Computed values

| crystal | space group | theory | result |
|---|---|---|---|
| Tl2CdZnF6 | P4/mmm | r2SCAN meta-GGA | mean Bader atomic volume of thallium 26.4 Å^3; mean Bader atomic volume of cadmium 13.3 Å^3; mean Bader atomic volume of zinc 8.8 Å^3; mean Bader atomic volume of fluorine 13.6 Å^3 |
| Ra2BiScO6 | Fm-3m | r2SCAN meta-GGA | number of 6s electrons per bismuth atom in filled states 0.9; normalized first moment of the occupied Bi 6s projected density of states about the VBM -8.50 eV; number of 6p electrons per bismuth atom in filled states 1.1; normalized first moment of the occupied Bi 6p projected density of states about the VBM -3.73 eV; number of 3d electrons per scandium atom in filled states 1.3; normalized first moment of the occupied Sc 3d projected density of states about the VBM -2.17 eV |
| 1212-type TlBa2YCu2O7 | - | r2SCAN+U | Cu–O nearest-neighbor distance 1.93 Å; Tl–O nearest-neighbor distance 2.07 Å; Y–O nearest-neighbor distance 2.40 Å; Ba–O nearest-neighbor distance 2.60 Å |
| CrV3O8 | Cm | r2SCAN+U | elastic constant C11 300 GPa; elastic constant C12 107 GPa; elastic constant C13 96.6 GPa; elastic constant C22 355 GPa; elastic constant C23 97.3 GPa; elastic constant C33 304 GPa |
| Sc5Sb | P-62m | r2SCAN meta-GGA | orbital-resolved DOS at E_F for Sc 3d (eV⁻¹ per Sc atom) 0.77; orbital-resolved DOS at E_F for Sb 5s (eV⁻¹ per Sb atom) 0.013; orbital-resolved DOS at E_F for Sb 5p (eV⁻¹ per Sb atom) 0.14 |
| Tl2UOs3O12 | R-3m | r2SCAN meta-GGA | net spin magnetisation including spin-orbit coupling 0.64 μB per formula unit |
| G-phase Nb6Ni16Ge7 | - | r2SCAN meta-GGA | Ni–Ge nearest-neighbor distance 2.30 Å; Nb–Ni nearest-neighbor distance 2.72 Å |
| Zr6ZnBi2 | P-62m | r2SCAN meta-GGA | elastic constant C11 191 GPa; elastic constant C12 78.3 GPa; elastic constant C13 72.4 GPa; elastic constant C33 149 GPa; elastic constant C44 68.1 GPa |